- CdGa4P4Se (Cm): r2SCAN+D3(BJ) (remark: doubtful: it includes the strain energy of another functional's geometry) formation energy from the elements -0.51 eV atom⁻¹